Task: estimate the transition-state theory on r2SCAN+rVV10 result for the reaction Mo(CO)6 → Mo(CO)5* + CO* at a full inhibitor layer of bis(dimethylamino)dimethylsilane (bound by SiMe2(NMe2)2 → SiC6H17N2* + ½ H2; 2.0 per nm²) on bare (110) face of molybdenum (1.54 nm² cell, gas at 10 Pa) (remark: not checked against measurements; from a constrained structure, not a true saddle; the inhibitors move aside, over an unknown barrier; the top may be a constrained point on the way into the layer; with estimated vibrations).
Answer: Arrhenius activation energy of the reaction from the adsorbed state at 250 °C 0.73 eV, log10(A / s⁻¹) for the reaction from the adsorbed state at 250 °C 10.8, log10 of the rate constant from the adsorbed state in s⁻¹ at 250 °C 3.8, log10 k_r (reverse reaction, k_r in s⁻¹) at 250 °C -21.5 and lg of the reactive collision probability at the surface at 250 °C -8.8

Task: estimate the transition-state theory on r2SCAN+rVV10 result for the reaction Hf(MeCp)2Me(OMe) → Hf(MeCp)2(OMe)* + Me* (Hf(MeCp)2Me(OMe) = methoxo(methyl)bis(methylcyclopentadienyl)hafnium) on bare TiN(100) (1.16 nm² cell, gas at 10 Pa) (remark: this method missed its lab check on sticking probabilities; a higher saddle may lie on the way; crowded by its periodic images).
Answer: Arrhenius activation energy of the reaction from the adsorbed state at 250 °C 0.63 eV, log10(A / s⁻¹) for the reaction from the adsorbed state at 250 °C 12.5, log10 of the rate constant from the adsorbed state in s⁻¹ at 250 °C 6.4, log10 k_r (reverse reaction, k_r in s⁻¹) at 250 °C 4.2 and log10 of forward reaction events per site per second at 250 °C, disregarding the reverse reaction 2.8

Task: estimate the transition-state theory on ωB97M-V//r2SCAN+rVV10 result for the reaction O-H* + HfCp(OMe)3 → O-Hf(C5H5)(OMe)2* + MeOH (HfCp(OMe)3 = (cyclopentadienyl)trimethoxohafnium) at a full inhibitor layer of (dimethylamino)trimethylsilane (bound by SiMe3(NMe2) + H* → SiC3H9* + C2H7N; 2.8 per nm²), less one molecule per cell, on amorphous SiO2 surface with an OH density of 4.1 nm⁻² (1.45 nm² cell, gas at 10 Pa) (remark: not checked against measurements; one patch of a glass that a learned potential made; the slab has a lower form; with estimated vibrations).
Answer: Arrhenius activation energy of the reaction from the adsorbed state at 250 °C 0.03 eV, log10 of the rate constant from the adsorbed state in s⁻¹ at 250 °C 9.0, log10 k_r (reverse reaction, k_r in s⁻¹) at 250 °C 7.1, Arrhenius activation energy of the gaseous product's desorption step, 250 °C 0.56 eV, log10 k_des (k_des in s⁻¹) for the gaseous product at 250 °C 11.5 and lg of the reactive collision probability at the surface at 250 °C -2.3

Task: estimate the transition-state theory on r2SCAN+rVV10 result for the reaction OH* + BuSH → SBu* + H2O (BuSH = butanethiol) on GaN(0001) with 0.75 ML OH + 0.25 ML H2O on the surface Ga atoms (1.05 nm² cell, gas at 10 Pa) (remark: this method missed its lab check on sticking probabilities; a lower path may exist; other bonds change too; the polar slab has an unscreened field; the slab has a lower form).
Answer: Arrhenius activation energy of the reaction from the adsorbed state at 250 °C 1.03 eV, log10(A / s⁻¹) for the reaction from the adsorbed state at 250 °C 10.6, log10 of the rate constant from the adsorbed state in s⁻¹ at 250 °C 0.6, log10 k_r (reverse reaction, k_r in s⁻¹) at 250 °C 2.3 and lg of the reactive collision probability at the surface at 250 °C -11.5

Task: estimate the transition-state theory on r2SCAN+rVV10 result for the reaction Mo(cht)(CO)3 → Mo(cht)(CO)2* + CO (Mo(cht)(CO)3 = tricarbonyl(cycloheptatriene)molybdenum) at a full inhibitor layer of acetylacetone (enol) (bound by Hacac + OH* → C5H7O2* + H2O; 3.6 per nm²), less one molecule per cell, on amorphous Al2O3 surface with an OH density of 7.2 nm⁻² (1.11 nm² cell, gas at 10 Pa) (remark: not checked against measurements; a lower path may exist; an unconfirmed saddle; one patch of a glass that a learned potential made; the slab has a lower form; with estimated vibrations).
Answer: Arrhenius activation energy of the reaction from the adsorbed state at 250 °C 2.72 eV, log10(A / s⁻¹) for the reaction from the adsorbed state at 250 °C 11.8, log10 of the rate constant from the adsorbed state in s⁻¹ at 250 °C -14.4, log10 k_r (reverse reaction, k_r in s⁻¹) at 250 °C 10.0 and lg of the reactive collision probability at the surface at 250 °C -26.4

Task: estimate the transition-state theory on ωB97M-V//r2SCAN+rVV10 result for the reaction O-H* + Ru(tmm)(CO)3 → O-Ru(CO)3(tmm·H)* (Ru(tmm)(CO)3 = tricarbonyl(trimethylenemethane)ruthenium) on amorphous InGaZnO4 surface with an OH density of 6.9 nm⁻² (1.16 nm² cell, gas at 10 Pa) (remark: r2SCAN+rVV10 missed its lab check on sticking probabilities; a lower path may exist; one patch of a glass that a learned potential made; the saddle may be that of another motion; the slab has a lower form).
Answer: Arrhenius activation energy of the reaction from the adsorbed state at 250 °C 1.31 eV, log10 of the rate constant from the adsorbed state in s⁻¹ at 250 °C -0.2, log10 k_r (reverse reaction, k_r in s⁻¹) at 250 °C 0.7 and log10 of forward reaction events per site per second at 250 °C, disregarding the reverse reaction -6.5

Task: estimate the transition-state theory on optB88-vdW//r2SCAN+rVV10 result for the reaction O-H* + MoOF4 → O-MoOF3* + HF on amorphous MoO3 with 4.1 OH/nm² (model of the native oxide on Mo) (1.46 nm² cell, gas at 10 Pa) (remark: r2SCAN+rVV10 missed its lab check on sticking probabilities; a lower path may exist; from a constrained structure, not a true saddle; one patch of a glass that a learned potential made; with estimated vibrations).
Answer: Arrhenius activation energy of the reaction from the adsorbed state at 250 °C 0.61 eV, log10 of the rate constant from the adsorbed state in s⁻¹ at 250 °C 7.1 and lg of the reactive collision probability at the surface at 250 °C -2.0

Task: estimate the transition-state theory on r2SCAN+rVV10 result for the reaction C6H6N* + H2O → aniline + OH* at a full inhibitor layer of aniline (bound by aniline + OH* → C6H6N* + H2O; 2.7 per nm²) on amorphous TiO2 with 4.1 OH per nm² (1.46 nm² cell, gas at 10 Pa) (remark: this method missed its lab check on layers' densities and losses; a lower path may exist; one patch of a glass that a learned potential made).
Answer: Arrhenius activation energy of the reaction from the adsorbed state at 250 °C 0.44 eV, log10(A / s⁻¹) for the reaction from the adsorbed state at 250 °C 12.6, log10 of the rate constant from the adsorbed state in s⁻¹ at 250 °C 8.3, log10 k_r (reverse reaction, k_r in s⁻¹) at 250 °C 5.5 and lg of the reactive collision probability at the surface at 250 °C -1.7

Task: estimate the transition-state theory on optB88-vdW//r2SCAN+rVV10 result for the reaction C3H9OSi* + H2 → C3H10OSi + H* at a full inhibitor layer of (dimethylamino)trimethylsilane (bound by SiMe3(NMe2) + H* → SiC3H9* + C2H7N; 3.0 per nm²) on hydroxylated m-ZrO2(-111) with 4.5 bridging OH/nm² (1.33 nm² cell, gas at 10 Pa) (remark: r2SCAN+rVV10 missed its lab check on layers' densities and losses; a higher saddle may lie on the way; a lower path may exist).
Answer: Arrhenius activation energy of the reaction from the adsorbed state at 250 °C 1.21 eV, log10 of the rate constant from the adsorbed state in s⁻¹ at 250 °C -3.0, log10 k_r (reverse reaction, k_r in s⁻¹) at 250 °C 11.7 and lg of the reactive collision probability at the surface at 250 °C -18.5

Task: estimate the transition-state theory on HSE06-D3(BJ)//r2SCAN+rVV10 result for the reaction PH2(tBu) → C4H10P* + H* (by P-H scission, with the H going to the surface's N or O, opening one of the surface's Si-N bonds; PH2(tBu) = (tert-butyl)phosphine) on a-Si2N2O (NH2: 1.7 nm⁻², OH: 3.4 nm⁻², NH: 3.4 nm⁻²) (1.18 nm² cell, gas at 10 Pa) (remark: r2SCAN+rVV10 missed its lab check on sticking probabilities; its edge-sharing tetrahedra may be unusually reactive; one patch of a glass that a learned potential made; the slab has a lower form).
Answer: Arrhenius activation energy of the reaction from the adsorbed state at 250 °C 1.72 eV, log10 of the rate constant from the adsorbed state in s⁻¹ at 250 °C -5.1, log10 k_r (reverse reaction, k_r in s⁻¹) at 250 °C -2.9 and log10 of forward reaction events per site per second at 250 °C, disregarding the reverse reaction -11.8

Q: What does transition-state theory on rev-vdW-DF2//r2SCAN+rVV10 give for the reaction HexSH → C6H13S* + H* (by S-H scission; HexSH = hexanethiol) on bare (111) face of copper (0.88 nm² cell, gas at 10 Pa) (remark: this method missed its lab check on sticking probabilities; crowded by its periodic images)?
A: The Arrhenius activation energy of the reaction from the adsorbed state at 250 °C is 0.35 eV and the log10 of the rate constant from the adsorbed state in s⁻¹ at 250 °C is 9.9.

Task: estimate the transition-state theory on optB88-vdW//r2SCAN+rVV10 result for the reaction N-H* + ZrCl4 → N-ZrCl3* + HCl on a-Si3N4 surface bearing 4.3 NH2 groups and 4.3 NH groups per nm² (1.16 nm² cell, gas at 10 Pa) (remark: r2SCAN+rVV10 missed its lab check on sticking probabilities; an unconfirmed saddle; its edge-sharing tetrahedra may be unusually reactive; one patch of a glass that a learned potential made; the slab has a lower form; with estimated vibrations).
Answer: Arrhenius activation energy of the reaction from the adsorbed state at 250 °C 1.05 eV, log10 of the rate constant from the adsorbed state in s⁻¹ at 250 °C 2.5, log10 k_r (reverse reaction, k_r in s⁻¹) at 250 °C 10.6 and lg of the reactive collision probability at the surface at 250 °C 0.0

Task: estimate the transition-state theory on optB88-vdW//r2SCAN+rVV10 result for the reaction Hf(NEtMe)4 → C12H31HfN4* + H* (by C-H scission; Hf(NEtMe)4 = tetrakis(ethylmethylamido)hafnium) at a full inhibitor layer of 3-hexyne (bound by hexyne → C6H9* + ½ H2; 3.4 per nm²), less one molecule per cell, on bare W(110) (1.48 nm² cell, gas at 10 Pa) (remark: not checked against measurements; with estimated vibrations).
Answer: Arrhenius activation energy of the reaction from the adsorbed state at 250 °C 0.71 eV, log10 of the rate constant from the adsorbed state in s⁻¹ at 250 °C 2.6, log10 k_r (reverse reaction, k_r in s⁻¹) at 250 °C 1.1 and lg of the reactive collision probability at the surface at 250 °C -7.1

Q: What does transition-state theory on optB88-vdW//r2SCAN+rVV10 give for the reaction Hf(NMe2)4 → C8H23HfN4* + H* (by C-H scission; Hf(NMe2)4 = tetrakis(dimethylamido)hafnium) at a full inhibitor layer of pyridine (bound by pyridine → pyridine*; 2.5 per nm²) on bare (0001) face of ruthenium (1.57 nm² cell, gas at 10 Pa) (remark: not checked against measurements; an unconfirmed saddle; the inhibitors move aside, over an unknown barrier; with estimated vibrations)?
A: The Arrhenius activation energy of the reaction from the adsorbed state at 250 °C is 0.78 eV, the log10 of the rate constant from the adsorbed state in s⁻¹ at 250 °C is 1.1, the log10 k_r (reverse reaction, k_r in s⁻¹) at 250 °C is 10.8 and the lg of the reactive collision probability at the surface at 250 °C is -8.9.

Q: What does transition-state theory on r2SCAN+rVV10 give for the reaction RuCp2 → C10H9Ru* + H* (by C-H scission, with further changes of bonds; RuCp2 = bis(cyclopentadienyl)ruthenium) on clean C54-TiSi2(001) surface (1.57 nm² cell, gas at 10 Pa) (remark: this method missed its lab check on sticking probabilities; a higher saddle may lie on the way; includes a rearrangement of the surface; other bonds change too; the adsorbed molecule has a nearly broken bond; the slab has a lower form)?
A: The Arrhenius activation energy of the reaction from the adsorbed state at 250 °C is 0.23 eV, the log10(A / s⁻¹) for the reaction from the adsorbed state at 250 °C is 13.1 and the log10 of the rate constant from the adsorbed state in s⁻¹ at 250 °C is 10.9.

Q: What does transition-state theory on HSE06-D3(BJ)//r2SCAN+rVV10 give for the reaction O-H* + HfCp2Cl2 → O-Hf(C5H5)2Cl* + HCl (HfCp2Cl2 = dichlorobis(cyclopentadienyl)hafnium) at a full inhibitor layer of bis(dimethylamino)dimethylsilane (bound by SiMe2(NMe2)2 + H* → SiC4H12N* + C2H7N; 1.7 per nm²) on amorphous HfO2 surface with an OH density of 6.7 nm⁻² (1.19 nm² cell, gas at 10 Pa) (remark: not checked against measurements; from a constrained structure, not a true saddle; one patch of a glass that a learned potential made; with estimated vibrations)?
A: The Arrhenius activation energy of the reaction from the adsorbed state at 250 °C is 1.36 eV, the log10 of the rate constant from the adsorbed state in s⁻¹ at 250 °C is 0.4 and the lg of the reactive collision probability at the surface at 250 °C is -12.3.

Task: estimate the transition-state theory on optB88-vdW//r2SCAN+rVV10 result for the reaction HfCl4 → HfCl3* + Cl* at a full inhibitor layer of 3-hexyne (bound by hexyne → C6H9* + ½ H2; 3.4 per nm²), less one molecule per cell, on bare (0001) face of cobalt (1.47 nm² cell, gas at 10 Pa) (remark: not checked against measurements; from a constrained structure, not a true saddle; the top may be a constrained point on the way into the layer; with estimated vibrations).
Answer: Arrhenius activation energy of the reaction from the adsorbed state at 250 °C 0.22 eV, log10 of the rate constant from the adsorbed state in s⁻¹ at 250 °C 11.4, log10 k_r (reverse reaction, k_r in s⁻¹) at 250 °C 11.8 and log10 of forward reaction events per site per second at 250 °C, disregarding the reverse reaction 4.1

Task: estimate the transition-state theory on r2SCAN+rVV10 result for the reaction N-H* + Hf(NMe2)4 → N-Hf(NMe2)3* + HNMe2 (Hf(NMe2)4 = tetrakis(dimethylamido)hafnium) on AlN(0001), with NH2 on three in four of the top Al atoms and NH3 on the rest (1.00 nm² cell, gas at 10 Pa) (remark: this method missed its lab check on sticking probabilities; crowded by its periodic images; the polar slab has an unscreened field).
Answer: Arrhenius activation energy of the reaction from the adsorbed state at 250 °C 0.58 eV, log10(A / s⁻¹) for the reaction from the adsorbed state at 250 °C 11.1, log10 of the rate constant from the adsorbed state in s⁻¹ at 250 °C 5.5 and lg of the reactive collision probability at the surface at 250 °C -8.2

Task: estimate the transition-state theory on HSE06-D3(BJ)//r2SCAN+rVV10 result for the reaction O-H* + HfCp2Me2 → O-Hf(C5H5)2Me* + CH4 (HfCp2Me2 = bis(cyclopentadienyl)dimethylhafnium) on amorphous Ta2O5 surface with an OH density of 4.7 nm⁻² (1.27 nm² cell, gas at 10 Pa) (remark: r2SCAN+rVV10 missed its lab check on sticking probabilities; one patch of a glass that a learned potential made; the saddle covers only part of the step; the slab has a lower form).
Answer: Arrhenius activation energy of the reaction from the adsorbed state at 250 °C 0.35 eV, log10 of the rate constant from the adsorbed state in s⁻¹ at 250 °C 9.1, log10 k_r (reverse reaction, k_r in s⁻¹) at 250 °C -9.8 and lg of the reactive collision probability at the surface at 250 °C 0.0

Task: estimate the transition-state theory on r2SCAN+rVV10 result for the reaction SiMe3(NMe2) → SiMe3* + NMe2* (SiMe3(NMe2) = (dimethylamino)trimethylsilane) on bare TiC(100) (1.21 nm² cell, gas at 10 Pa) (remark: this method missed its lab check on sticking probabilities).
Answer: Arrhenius activation energy of the reaction from the adsorbed state at 250 °C 1.42 eV, log10(A / s⁻¹) for the reaction from the adsorbed state at 250 °C 10.8, log10 of the rate constant from the adsorbed state in s⁻¹ at 250 °C -2.9, log10 k_r (reverse reaction, k_r in s⁻¹) at 250 °C -2.0 and log10 of forward reaction events per site per second at 250 °C, disregarding the reverse reaction -8.1